compound; system; theory; remark; log10 of the fractional coverage of physisorbed or chemisorbed intact molecules in equilibrium with the gas at 250 °C, not counting reactions
clean (110) surface of molybdenum; "tetrakis(dimethylamido)hafnium adsorbed on a full inhibitor layer of acetic acid (bound by AcOH → C2H3O* + O* + ½ H2; 3.9 per nm²), less one molecule per cell,, 1.54 nm² periodic slab, gas held at 10 Pa"; transition-state theory on r2SCAN+rVV10; "not checked against measurements; with estimated vibrations"; -1.1